r2SCAN molecular dynamics run on surface-fluorinated monoclinic HfO2(-111) (F areal density 18.3 nm⁻²), one impact of a neutral 25 eV Ar atom, incident at 30° from the normal, on a line that passes 1.02 Å from F 1.2 Å above the top and 1.97 Å from F 1.0 Å above the top, slab at 0 K, depths below the host's highest atom, negative above it (remark: the total energy wasn't well conserved; one trajectory, not a mean) finished: ΔE_pot(t = 186.3 fs) = 9.86 eV, ΔE_pot(t = 437.8 fs) = 6.84 eV
r2SCAN molecular dynamics run on reconstructed β-Si3N4(0001) surface, free of adsorbates, one impact of a neutral 25 eV N atom, incident along the normal, aimed at a point 0.1 Å from the highest Si atom, on a line that passes 0.10 Å from Si 0.6 Å below the top and 1.66 Å from N at the top, slab at 0 K, depths below the host's highest atom, negative above it (remark: one trajectory, not a mean) finished: ΔE_pot(t = 0.5 fs) = -0.04 eV, ΔE_pot(t = 3.9 fs) = -0.03 eV, ΔE_pot(t = 7.3 fs) = 0.17 eV, ΔE_pot(t = 10.7 fs) = 1.05 eV, ΔE_pot(t = 14.2 fs) = 17.36 eV, ΔE_pot(t = 17.6 fs) = 4.67 eV
r2SCAN molecular dynamics run on Mo(110) with 0.5 ML O in threefold hollows, (2×1), one impact of a neutral 25 eV Kr atom, incident along the normal, on a line that passes 0.97 Å from Mo 0.1 Å below the top and 1.70 Å from Mo at the top, slab at 0 K, depths below the host's highest atom, negative above it (remark: one trajectory, not a mean) finished: ΔE_pot(t = 1.3 fs) = -0.05 eV, ΔE_pot(t = 9.8 fs) = -0.05 eV, ΔE_pot(t = 18.4 fs) = 0.20 eV, ΔE_pot(t = 27.1 fs) = 1.42 eV, ΔE_pot(t = 36.3 fs) = 7.85 eV, ΔE_pot(t = 40.7 fs) = 12.43 eV
r2SCAN molecular dynamics run on amorphous SiO2 with 1.4 free OH per nm², recoil ejection of Si from the surface, kick along the outward normal to the Si atom, which has 4 Si-O bonds to the surface and lies 1.27 Å below the highest atom, 1.45 nm² cell at 0 K, one trajectory after a recoil of 23.43 eV (remark: a learned potential made the glass) finished: ΔE_pot(t = 4.35 fs) = 3.07 eV, ΔE_pot(t = 9.1 fs) = 5.95 eV, ΔE_pot(t = 13.36 fs) = 8.67 eV, ΔE_pot(t = 19.13 fs) = 11.98 eV, ΔE_pot(t = 25.94 fs) = 15.08 eV, ΔE_pot(t = 32.88 fs) = 17.00 eV
r2SCAN molecular dynamics run on initially bare TiN(100), after adding 8.4 Cl per nm², one impact of a neutral 25 eV Ar atom, incident along the normal, on a line that passes 1.36 Å from Cl 2.2 Å above the top and 1.01 Å from N 0.3 Å below the top, slab at 0 K, depths below the host's highest atom, negative above it (remark: one trajectory, not a mean) finished: ΔE_pot(t = 1.2 fs) = -0.03 eV, ΔE_pot(t = 7.1 fs) = 0.05 eV, ΔE_pot(t = 13 fs) = 0.74 eV, ΔE_pot(t = 19.2 fs) = 3.51 eV, ΔE_pot(t = 25.9 fs) = 6.10 eV, ΔE_pot(t = 33.3 fs) = 4.46 eV
r2SCAN molecular dynamics run on bare W(110), one impact of a neutral 50 eV Ar atom, incident at 75° from the normal, on a line that passes 1.83 Å from W at the top and 1.43 Å from W at the top, slab at 0 K, depths below the host's highest atom, negative above it (remark: one trajectory, not a mean) finished: ΔE_pot(t = 0.8 fs) = -0.03 eV, ΔE_pot(t = 5 fs) = -0.03 eV, ΔE_pot(t = 9.2 fs) = -0.02 eV, ΔE_pot(t = 13.4 fs) = -0.02 eV, ΔE_pot(t = 17.6 fs) = -0.01 eV, ΔE_pot(t = 21.8 fs) = 0.00 eV
r2SCAN molecular dynamics run on two-dimensional MoS2 monolayer, one impact of a neutral 25 eV F atom, incident along the normal, aimed at a point 0.1 Å from the highest Mo atom, on a line that passes 1.77 Å from S at the top and 1.80 Å from S at the top, slab at 0 K, depths below the host's highest atom, negative above it (remark: one trajectory, not a mean) finished: ΔE_pot(t = 0.6 fs) = -0.47 eV, ΔE_pot(t = 4.5 fs) = -0.57 eV, ΔE_pot(t = 8.4 fs) = -0.34 eV, ΔE_pot(t = 12.4 fs) = 1.65 eV, ΔE_pot(t = 16.6 fs) = 5.56 eV, ΔE_pot(t = 22.2 fs) = 19.57 eV
r2SCAN molecular dynamics run on initially bare Si(100), with buckled dimers (p(2×2)), then modified (added HBr: 0.8 per nm²), recoil ejection of SiBr from the surface, kick along the outward normal to the group SiBr as a whole, which has 3 Si-Si bonds to the surface and whose Si lies 2.09 Å below the highest atom, 1.18 nm² cell at 0 K, one trajectory after a recoil of 17.86 eV finished: ΔE_pot(t = 9.28 fs) = 0.90 eV, ΔE_pot(t = 18.97 fs) = 2.60 eV, ΔE_pot(t = 28.92 fs) = 4.15 eV, ΔE_pot(t = 39.22 fs) = 5.31 eV, ΔE_pot(t = 51.72 fs) = 6.31 eV, ΔE_pot(t = 62.96 fs) = 7.19 eV
r2SCAN molecular dynamics run on Cu(111) loaded with 9.1 Cl per nm², starting from the bare surface, one impact of a neutral 35 eV Ar atom, incident along the normal, on a line that passes 0.84 Å from Cl 1.6 Å above the top and 0.17 Å from Cu 0.4 Å below the top, slab at 0 K, depths below the host's highest atom, negative above it (remark: one trajectory, not a mean) finished: ΔE_pot(t = 1 fs) = -0.01 eV, ΔE_pot(t = 6 fs) = 0.07 eV, ΔE_pot(t = 11 fs) = 0.97 eV, ΔE_pot(t = 16.2 fs) = 5.54 eV, ΔE_pot(t = 22.2 fs) = 13.01 eV, ΔE_pot(t = 29.8 fs) = 9.21 eV
r2SCAN molecular dynamics run on initially clean Al(111) with 4.8 O atoms added per nm², recoil ejection of O from the surface, kick along the outward normal to the O atom, which has 3 O-Al bonds to the surface and lies 0.01 Å below the highest atom, 0.83 nm² cell at 0 K, one trajectory after a recoil of 9.763 eV finished: ΔE_pot(t = 60.09 fs) = 7.86 eV, ΔE_pot(t = 76.22 fs) = 8.19 eV, ΔE_pot(t = 94.17 fs) = 8.49 eV, ΔE_pot(t = 115.17 fs) = 8.79 eV
r2SCAN molecular dynamics run on clean Ge(100)-p(2×2) buckled-dimer surface after addition of 9.4 F atoms per nm², recoil ejection of F from the surface, kick along the outward normal to the F atom, which has 1 F-Ge bond to the surface and is outermost, 1.28 nm² cell at 0 K, one trajectory after a recoil of 5.41 eV finished: ΔE_pot(t = 7.73 fs) = 1.68 eV, ΔE_pot(t = 17.74 fs) = 3.31 eV, ΔE_pot(t = 31.65 fs) = 4.14 eV, ΔE_pot(t = 46.77 fs) = 4.51 eV, ΔE_pot(t = 69.65 fs) = 4.76 eV
r2SCAN molecular dynamics run on bare WC(0001), ending in W, recoil ejection of W from the surface, kick along the outward normal to the W atom, which has 3 W-C bonds to the surface and is outermost, 0.88 nm² cell at 0 K, one trajectory after a recoil of 13.21 eV finished: ΔE_pot(t = 173.84 fs) = 11.92 eV, ΔE_pot(t = 231.03 fs) = 11.95 eV, ΔE_pot(t = 303.81 fs) = 12.45 eV